When the (110) facet of TiRhCoZn (F-43m, no. 216) (6.2 Å film) is calculated with HISS, the work function is 4.2 eV.

We ran HSE06 on the V(Te)⁰ defect in a sheet of LaTe2S (32-atom cell) (remark: doubtful) and found that its work function is 5.0 eV.

When the (10-10) facet of Zr3Co2Cu3 (P-62m, no. 189) (11.3 Å film) is calculated with GGA-PBEsol, the work function is 3.8 eV.

When the (100) facet of NbFeNi2 (I4/mmm, no. 139) (9.0 Å film) is calculated with r²SCAN (remark: doubtful), the work function is 4.3 eV.

We ran HSE06 on the (100) facet of Sc5PSe4 (I4/m, no. 87) (17.0 Å film) and found that its work function is 2.8 eV.

When the (110) facet of Nb5Ru (P4/mmm, no. 123) (6.8 Å film) is calculated with HISS, the work function is 4.6 eV.

We ran r²SCAN on the (110) surface of Ba2Cd (I4/mmm) (11.9 Å film) and found that its work function is 2.5 eV.

When the (110) facet of NbW2Mo8 (C2/m, no. 12) (8.3 Å film) is calculated with HSE06, the work function is 4.1 eV.

We ran r2SCAN+D3(BJ) on a 2D sheet of TaSn2Se6 (C2/m, no. 12) (1 layer) and found that its work function is 5.3 eV.

We ran r²SCAN on the (110) facet of SrLa5In4 (P4/mmm, no. 123) (8.3 Å film) and found that its work function is 3.0 eV.

When the (110) facet of CsCl-type LaAg (13.3 Å film) is calculated with r2SCAN+SOC, the work function is 2.9 eV.

When the (101) facet of VMn5Ga4 (P4/mmm, no. 123) (11.1 Å film) is calculated with WC (remark: doubtful), the work function is 3.6 eV.

We ran GGA-PBEsol on the (001) facet of Ba4Ga (I4/m, no. 87) (12.5 Å film) and found that its work function is 2.5 eV.

We ran LDA on the (101) facet of CoIn2 (I4/mcm, no. 140) (8.4 Å film) and found that its work function is 4.6 eV.

We ran SG4 on the (110) facet of Mg3Y4Ru2 (P2/m, no. 10) (10.2 Å film) and found that its work function is 3.1 eV.

We ran r²SCAN on the (100) facet of HfNi8 (I4/mmm, no. 139) (7.6 Å film) (remark: doubtful) and found that its work function is 4.6 eV.